Calculated properties

SrCdAsF (P4/nmm, #129) by G₀W₀@r²SCAN (with r²SCAN's spin-orbit coupling added) → theoretical lowest direct energy gap at the G0W0 level including spin–orbit interaction 1.88 eV, lowest direct bandgap relative to the fundamental bandgap (one-shot GW with spin-orbit interaction) 0.00 eV
Be2HfF8 (P-4n2) by G₀W₀@r²SCAN (with r²SCAN's spin-orbit coupling added) → theoretical lowest direct energy gap at the G0W0 level including spin–orbit interaction 12.21 eV, lowest direct bandgap relative to the fundamental bandgap (one-shot GW with spin-orbit interaction) 0.06 eV